Calculated properties

Within r2SCAN+rVV10, for the best-conducting or the mean polarisation, Li2C6I [#160] is found to have a lowest plasmon energy for the electric field along the most conductive direction or averaged over directions of 2.45 eV.
Sr2NI (strontium nitride iodide) [#166] was studied in DD-r2SCANH with spin-orbit coupling, where its calculated energy band gap equals 3.45 eV.
Within DFT-HSE06, RbIrS2 [#166] is found to have a calculated energy band gap of 2.28 eV.
Within DFT-HSE06, KBi [#19] is found to have a calculated Eg^dir of 0.94 eV.